First-principles data

We ran harmonic phonons (r2SCAN+U, with PBEsol+U's Born charges) on B1 manganous oxide (element: O) and found that its r2SCAN+U rms vibrational amplitude of O per Cartesian direction at 0 K is 0.058 Å and its r2SCAN+U rms vibrational amplitude of O per Cartesian direction at 298 K is 0.08 Å.